Task: estimate the r2SCAN result for the complex formed by an oxygen interstitial and tantalum replacing hafnium in HfZrO₄ in Pc (an ordered alloy, in its lowest form at each charge) (remark: not checked against measurements).
Answer: V_rel (q = -2, E_F = VBM) 6.2 Å3 and defect relaxation volume in charge state -2 at E_F = E_CBM 2.0 Å3

Q: What does PBE0-D3(BJ)//ωB97X-D3(BJ) give for the gas-phase oxidative addition Mo(EtCp)2 + H2O → MoH(EtCp)2(OH) (remark: the same calculation in ωB97M-V missed its lab check on activation energies)?
A: The activation enthalpy at 298 K relative to the separated reactants on the triplet surface is 137.6 kJ/mol.

Q: What does TASK give for H_i near the Si₃N₄/GaN interface, both polar faces of GaN (1.0 Å into the amorphous Si3N4 from interface 1, the Ga face, (0001), of GaN against Si3N4, bonded to 1 N at charge +1, bonded to 1 Si at charge -1) (remark: one site in one model; the defect moves or rebonds away from this site; the same calculation in HSE06 missed its lab check)?
A: The effective correlation energy U (negative for negative-U behavior), charge state 0 is -3.10 eV.

Q: What does PBEsol on HSE06 geometries give for the nickel interstitial in α-Al₂O₃ in R3̄c (charge +3, spin 1/2, about Ci symmetry, nucleus: Al with 6 O at 1.82 to 2.06 Å, 3.72 Å from the atom with the most spin, mean of 2 alike)?
A: The ²⁷Al nuclear quadrupole coupling constant (NQCC) is 3.11 MHz and the spin density integrated over the atom's Voronoi cell is 0.004 electrons.